r2SCAN run on PdNb2Ti in P4mm finished: absorption cross section per unit volume of a small sphere in water from 400 to 700 nm = 13 μm²/μm³, absorption cross section per unit volume of a small sphere in water from 700 to 1350 nm = 3.2 μm²/μm³
r2SCAN run on Pt8Pd2V in C2/m finished: mean V Bader volume = 8.7 Å3, mean Pd Bader volume = 14.0 Å3, mean Pt Bader volume = 16.0 Å3
r2SCAN run on AlGa2Hf in P4/mmm finished: shortest Ga–Al bond length = 2.86 Å, shortest Hf–Ga bond length = 2.86 Å
HSE06 run on BeCs2GeO4 in Fddd finished: calculated E_g^dir = 5.57 eV, calculated band-gap energy (incl. SOC) = 5.57 eV
r2SCAN run on InZn2PdSr in Imm2 finished: bare plasma frequency ω_pl = 5.48 eV, rms Fermi velocity ⟨v_F²⟩^(1/2) = 6.84 ×10⁵ m/s, ρ_0λ product = 12.6 ×10⁻¹⁶ Ω m², ω_p,min = 4.31 eV, max. plasma freq. = 6.00 eV, ρ × λ (best axis) = 10.2 ×10⁻¹⁶ Ω m²
r2SCAN+rVV10 run on C16H32CoN6O14 in P-1 finished: ΔE_f = -0.56 eV atom⁻¹
r2SCAN+rVV10 run on CsCl-type PbSe finished: interband ε_2 at 0.5 eV = 5.0, interband ε_2 at 0.75 eV = 1.4, interband ε_2 at 1 eV = 3.5, interband ε_2 at 1.25 eV = 4.9, interband ε_2 at 1.5 eV = 6.1, interband ε_2 at 2 eV = 10
r2SCAN+rVV10 run on Ba2MnAu3Sb4 in P-4m2 finished: Ba-site V_zz = 2.37 ×10²¹ V/m², asymmetry parameter η of the Ba EFG tensor = 0.21, magnitude of e²qQ/h at the Ba site = 13.5 MHz, highest NQR transition frequency for Ba = 6.82 MHz, Mn-site V_zz = -0.68 ×10²¹ V/m², asymmetry parameter η of the Mn EFG tensor = 0.00
r2SCAN+rVV10 run on InMnCuSe3 in Cm finished: ratio of bulk to shear moduli (K/G) = 3.18, longitudinal sound velocity = 4.01 km/s, transverse elastic wave velocity v_t = 1.89 km/s, average sound velocity = 2.12 km/s, Debye temperature = 218 K, minimum lattice thermal conductivity = 0.52 W/(m·K)
r2SCAN+rVV10 run on MnEr6Te2 in P-62m finished: volume per atom = 26.0 Å^3/atom
r2SCAN run on ZnIr2Ti3 in P-3m1 finished: bare plasma frequency ω_pl = 4.07 eV, rms Fermi velocity ⟨v_F²⟩^(1/2) = 3.43 ×10⁵ m/s, ρ_0λ product = 10.9 ×10⁻¹⁶ Ω m², ω_p,min = 3.17 eV, max. plasma freq. = 4.46 eV, ρ × λ (best axis) = 9.38 ×10⁻¹⁶ Ω m²
r2SCAN+U run on FeSr2TlO5 in Cmc2_1 finished: electron effective mass for density of states calculations = 0.44 m0, N_c at room temperature = 7.2e+18 cm^-3, separation between the lowest conduction band and the next one of the same spin = 0.97 eV, valence-band hole effective mass = 2.7 m0, effective hole mass for density of states calculations = 5.2 m0, valence band effective density of states N_v at room temperature = 3e+20 cm^-3
r2SCAN run on AuMg2Ge in P4/mmm finished: ΔE_f = -0.32 eV atom⁻¹
r2SCAN + spin-orbit coupling run on K2Na2SeS in P4mm finished: valence-band spin splitting Δ_v = 0.00 meV, spin splitting of the conduction band = 0.00 meV
r2SCAN run on RhErSi in Pnma finished: mean net atomic charge of Er from Bader analysis = 1.59 e, mean net atomic charge of Rh from Bader analysis = -1.26 e, mean net atomic charge of Si from Bader analysis = -0.33 e
r2SCAN run on Rh2V3Nb3 in R32 finished: 4d-projected local density of states at the Fermi level per eV per niobium atom = 0.41, 3d-projected local density of states at the Fermi level per eV per vanadium atom = 0.78, 4d-projected local density of states at the Fermi level per eV per rhodium atom = 0.33